compound	symmetry	case	theory	remark	result
Sc2Ir	Fd-3m	-	DFT-r2SCAN	-	lattice parameter a 12.27 Å
rhombohedral SrCa2Zn2Ga2	#166	-	DFT-r2SCAN	-	lattice parameter a 4.525 Å; lattice parameter c 30.28 Å
orthorhombic MgPt7Ge2Bi2	#69	substitutional Sb impurity at the Ge site (Sb_Ge), 1-in-4 replacement	DFT-r2SCAN	-	lattice parameter a 5.604 Å; unit-cell edge length b 5.608 Å; lattice parameter c 30.55 Å; ⟨d_NN⟩ (dopant site, 5-fold coordination) 2.599 Å; relative variation of the volume per atom 1.626 %
pyrite-type SiN2	-	substitutional Al impurity at the Si site (Al_Si), 1-in-8 replacement	DFT-r2SCAN	-	lattice parameter a 4.468 Å; ⟨d_NN⟩ (dopant site, 6-fold coordination) 1.965 Å; relative variation of the volume per atom 1.863 %
RuCoNi6Si8	Pm	Ge substituting for Si (site 7 of 8), 1 in 16	DFT-r2SCAN	-	lattice parameter a 5.863 Å; unit-cell edge length b 3.126 Å; lattice parameter c 10.61 Å; ⟨d_NN⟩ (dopant site, 8-fold coordination) 2.453 Å; relative variation of the volume per atom 0.713 %
GaAlS3	R32	-	DFT-r2SCAN	-	lattice parameter a 6.096 Å; lattice parameter c 16.52 Å
rhombohedral HfWTi2C4	#166	substitutional N impurity at the C site (N_C) (next to 3 Hf and 3 Ti), 1-in-16 replacement	DFT-r2SCAN	-	lattice parameter a 3.124 Å; lattice parameter c 30.44 Å; ⟨d_NN⟩ (dopant site, 6-fold coordination) 2.239 Å; relative variation of the volume per atom -0.196 %
tetragonal MgLaCuGa2	#119	-	DFT-r2SCAN	-	lattice parameter a 4.324 Å; lattice parameter c 10.92 Å; calculated density 5.954 g/cc; mean NN distance 2.707 Å; shortest interatomic distance 2.493 Å
hexagonal Ti2Ge	#194	-	DFT-r2SCAN	-	lattice parameter a 4.492 Å; lattice parameter c 5.345 Å; calculated density 5.987 g/cc; mean NN distance 2.620 Å; shortest interatomic distance 2.593 Å
cubic CuBC4N4 (copper(I) tetracyanoborate)	#215	substitutional Co impurity at the Cu site (Co_Cu), 1-in-4 replacement	DFT-r2SCAN	-	lattice parameter a 5.380 Å; ⟨d_NN⟩ (dopant site, 4-fold coordination) 1.905 Å; relative variation of the volume per atom -0.289 %
trigonal MoZnInF6	#149	-	DFT-HSE06	-	lattice parameter a 5.529 Å; lattice parameter c 6.009 Å; calculated density 4.073 g/cc; mean NN distance 2.141 Å; shortest interatomic distance 2.057 Å
tetragonal Mg3La4Ag	#123	substitutional In impurity at the Ag site (In_Ag), 1-in-4 replacement	DFT-r2SCAN	-	lattice parameter a 3.978 Å; lattice parameter c 15.55 Å; ⟨d_NN⟩ (dopant site, 8-fold coordination) 3.399 Å; relative variation of the volume per atom 0.944 %
tetragonal LaMnTiGe2	#119	-	DFT-PBEsol	-	lattice parameter a 4.066 Å; lattice parameter c 11.35 Å; calculated density 6.851 g/cc; mean NN distance 2.661 Å; shortest interatomic distance 2.534 Å
YB4	P4/mbm	Br substituting for B (site 2 of 3), 3.12% Br	DFT-r2SCAN	-	lattice parameter a 7.205 Å; lattice parameter c 4.089 Å; ⟨d_NN⟩ (dopant site, 3-fold coordination) 2.088 Å; relative variation of the volume per atom 4.658 %
Sr4Pt3P	Pmm2	Hf substituting for Sr (next to 4 P and 3 Pt), 1 in 16	DFT-r2SCAN	-	lattice parameter a 4.423 Å; unit-cell edge length b 4.371 Å; lattice parameter c 10.91 Å; relative variation of the volume per atom -1.754 %
YSi3	No. 139	Mn-on-Y substitution (17-fold site), 1 in 8	DFT-r2SCAN	-	lattice parameter a 7.178 Å; lattice parameter c 10.84 Å; ⟨d_NN⟩ (dopant site, 17-fold coordination) 3.271 Å; relative variation of the volume per atom -1.110 %
tetragonal SnGeSi	#119	substitutional As impurity at the Ge site (As_Ge), 1-in-10 replacement	DFT-r2SCAN	-	lattice parameter a 4.182 Å; lattice parameter c 17.67 Å; ⟨d_NN⟩ (dopant site, 4-fold coordination) 2.594 Å; relative variation of the volume per atom 0.681 %
tetragonal HfCo2Ga	#123	substitutional Al impurity at the Co site (Al_Co), 1-in-16 replacement	DFT-r2SCAN	-	lattice parameter a 4.034 Å; lattice parameter c 3.346 Å; ⟨d_NN⟩ (dopant site, 12-fold coordination) 2.741 Å; relative variation of the volume per atom 1.686 %
Ba2CuGa3Ge4	C222	-	DFT-r2SCAN	doubtful: the k-mesh, or the interpolation on it, may be too coarse	lattice parameter a 6.554 Å; unit-cell edge length b 6.602 Å
tetragonal Hf3Si	#82	-	DFT-r2SCAN	-	lattice parameter a 10.86 Å; lattice parameter c 5.380 Å; calculated density 11.79 g/cc; mean NN distance 2.727 Å; shortest interatomic distance 2.712 Å
cubic Nb6PtAg	#200	substitutional Cu impurity at the Pt site (Cu_Pt), 1-in-4 replacement	DFT-r2SCAN	-	lattice parameter a 5.187 Å; ⟨d_NN⟩ (dopant site, 12-fold coordination) 2.850 Å; relative variation of the volume per atom -0.488 %
tetragonal RhAu8	#139	-	DFT-r2SCAN	-	lattice parameter a 8.632 Å; lattice parameter c 4.136 Å; calculated density 18.09 g/cc; mean NN distance 2.842 Å; average bond length from Au to its 12 closest atoms 2.896 Å
TaTe4	C2/c	Co substituting for Ta, 1 in 6	DFT-PBEsol	-	lattice parameter a 9.201 Å; unit-cell edge length b 9.186 Å; lattice parameter c 6.825 Å; ⟨d_NN⟩ (dopant site, 8-fold coordination) 2.770 Å; relative variation of the volume per atom 0.329 %
orthorhombic BaCoSi2	#59	substitutional Ca impurity at the Ba site (Ca_Ba), 1-in-8 replacement	DFT-r2SCAN	-	lattice parameter a 3.877 Å; unit-cell edge length b 6.427 Å; lattice parameter c 6.397 Å; ⟨d_NN⟩ (dopant site, 20-fold coordination) 3.623 Å; relative variation of the volume per atom -1.443 %